Calculated properties

* Ge3≡Ge• dangling bond near the HfO$_2$/Ge(001) interface, 0.7 Å into the Ge from interface 2, the lower (001) face of Ge against HfO2, total charge 0, reaction: Ge• + H2 → Ge-H + H: LC-ωPBE (remark: one path at one site in one model; the released atom ends up bonded, not free; an end point may not be fully relaxed; may include a change elsewhere in the stack; not checked against measurements) energy of the final state relative to the neutral dangling bond alone and H2 in the gas 0.46 eV, reaction energy from separated reactants to separated products 1.19 eV
* N dangling bond (backed by two Si) near the interface of Si$_3$N$_4$ on Si(001), 4.3 Å into the amorphous Si3N4 from interface 2, total charge 0, reaction: N• + H2 → N-H + H: LC-ωPBE (remark: one path at one site in one model; not checked against measurements) energy of the final state relative to the neutral dangling bond alone and H2 in the gas -0.28 eV, reaction energy from separated reactants to separated products -0.54 eV
* N dangling bond (backed by three Ga) near the interface of Si$_3$N$_4$ on GaN(1-100), 1.0 Å into the GaN from interface 2, total charge 0, reaction: N• + H2 → N-H + H: HSE06 (remark: one path at one site in one model; not checked against measurements) energy of the final state relative to the neutral dangling bond alone and H2 in the gas -0.03 eV, reaction energy from separated reactants to separated products -0.17 eV
* N DB with two Si back bonds near the Si$_3$N$_4$/Al$_{0.25}$Ga$_{0.75}$N interfaces on the polar faces, 5.5 Å into the amorphous Si3N4 from interface 1, the metal face, (0001), of Al0.25Ga0.75N against Si3N4, total charge 0, reaction: N• + H2 → N-H + H: HSE06 (remark: one path at one site in one model; an end point may not be fully relaxed; the path dips below its end; not checked against measurements) energy of the final state relative to the neutral dangling bond alone and H2 in the gas 0.01 eV
* O3≡Si• dangling bond near the SiO$_2$/Si$_{0.75}$Ge$_{0.25}$(110) interface, with the Si$_{0.75}$Ge$_{0.25}$ pseudomorphically strained to Si, 4.3 Å into the amorphous SiO2 from interface 2, total charge 0, reaction: Si• + H2 → Si-H + H: HSE06 (remark: one path at one site in one model; the products have a lower arrangement; this method missed its lab check) energy of the final state relative to the neutral dangling bond alone and H2 in the gas 0.53 eV
* a Si dangling bond (backed by three C) near the interface of SiO2 on the polar faces of 4H-SiC (model 2), 0.7 Å into the 4H-SiC from interface 1, the Si face, (0001), of 4H-SiC against SiO2, total charge 0, reaction: Si• + H2 → Si-H + H: r2SCAN+rVV10 (remark: one path at one site in one model; the end is hardly a minimum; the same calculation in HSE06 missed its lab check) energy of the final state relative to the neutral dangling bond alone and H2 in the gas 0.94 eV
* a Si dangling bond (backed by three C) near the interface of Al2O3 on 4H-SiC(0001), 0.9 Å into the 4H-SiC from interface 1, the Si face, (0001), of 4H-SiC against Al2O3, total charge 0, reaction: Si• + H2 → Si-H + H: HISS (remark: one path at one site in one model; the end was held apart, and is no minimum; the same calculation in HSE06 missed its lab check) energy of the final state relative to the neutral dangling bond alone and H2 in the gas 1.13 eV
* Ge dangling bond back-bonded to two Ge and one O near the Al$_2$O$_3$/Ge(001) interface, 0.3 Å into the Ge from interface 2, the lower (001) face of Ge against Al2O3, total charge 0, reaction: Ge• + H2 → Ge-H + H: RPBE (remark: one path at one site in one model; the released atom ends up bonded, not free; an end point may not be fully relaxed; not checked against measurements) energy of the final state relative to the neutral dangling bond alone and H2 in the gas 1.19 eV, reaction energy from separated reactants to separated products 2.06 eV
* near-interface Si dangling bond with one Ge and two Si back-bonds under HfO$_2$/SiO$_2$ on Si-strained Si$_{0.5}$Ge$_{0.5}$(001), 0.6 Å into the Si0.5Ge0.5 from interface 4, the lower (001) face of Si0.5Ge0.5 against SiO2, total charge 0, reaction: Si• + H2 → Si-H + H: r2SCAN+rVV10 (remark: one path at one site in one model; the released atom ends up bonded, not free; the products have a lower arrangement; the same calculation in HSE06 missed its lab check) energy of the final state relative to the neutral dangling bond alone and H2 in the gas 0.41 eV
* a Ga dangling bond (backed by three As) near the interface of HfO2 on GaAs(110), 1.0 Å into the GaAs from interface 1, the upper (110) face of GaAs against HfO2, total charge 0, reaction: Ga• + H2 → Ga-H + H: HISS (remark: one path at one site in one model; the H2 is bound to the site; the released atom ends up bonded, not free; an end point may not be fully relaxed; the products have a lower arrangement; not checked against measurements) energy of the final state relative to the neutral dangling bond alone and H2 in the gas 0.70 eV
* Si$_2$N$_2$O layer on Si(001), Si dangling bond (backed by three Si, a centre of the Pb family) near the interface, 0.8 Å into the Si from interface 1, total charge 0, reaction: Si• + H2 → Si-H + H: r2SCAN (remark: one path at one site in one model; the released atom ends up bonded, not free; an end point may not be fully relaxed; the products have a lower arrangement; the same calculation in HSE06 missed its lab check) energy of the final state relative to the neutral dangling bond alone and H2 in the gas 0.63 eV
* trivalent silicon defect bonded to two Si atoms and one O atom near the interface of Al-doped HfO$_2$/SiO$_2$ on Si(001), 0.5 Å into the Si from interface 1, the upper (001) face of Si against SiO2, total charge 0, reaction: Si• + H2 → Si-H + H: RPBE (remark: one path at one site in one model; the end is hardly a minimum; the same calculation in HSE06 missed its lab check) energy of the final state relative to the neutral dangling bond alone and H2 in the gas 1.22 eV
* Ge3≡Ge• dangling bond near the SiO$_2$/Ge(001) interface, 1.1 Å into the Ge from interface 2, total charge 0, reaction: Ge• + H2 → Ge-H + H: RPBE (remark: one path at one site in one model; the end was held apart, and is no minimum; not checked against measurements) energy of the final state relative to the neutral dangling bond alone and H2 in the gas 1.84 eV
* a Si dangling bond (backed by two Ge and one Si) near the interface of HfO2/SiO2 on Si0.75Ge0.25(001) strained to Si, 0.6 Å into the Si0.75Ge0.25 from interface 4, the lower (001) face of Si0.75Ge0.25 against SiO2, total charge 0, reaction: Si• + H2 → Si-H + H: r2SCAN+rVV10 (remark: one path at one site in one model; the released atom ends up bonded, not free; an end point may not be fully relaxed; the path dips below its end; the same calculation in HSE06 missed its lab check) energy of the final state relative to the neutral dangling bond alone and H2 in the gas 0.76 eV
* Si dangling bond (three O back bonds) near the SiO$_2$/Si(001) interface (model 2), 2.6 Å into the amorphous SiO2 from interface 1, total charge 0, reaction: Si• + H2 → Si-H + H: HSE06 (remark: one path at one site in one model; the products have a lower arrangement; this method missed its lab check) energy of the final state relative to the neutral dangling bond alone and H2 in the gas 0.46 eV
* Ga dangling bond back-bonded to three N atoms near the HfO$_2$/GaN(0001) interface, 0.7 Å into the GaN from interface 1, the Ga face, (0001), of GaN against HfO2, total charge 0, reaction: Ga• + H2 → Ga-H + H: r2SCAN (remark: one path at one site in one model; the end was held apart, and is no minimum; the released atom ends up bonded, not free; not checked against measurements) energy of the final state relative to the neutral dangling bond alone and H2 in the gas 1.04 eV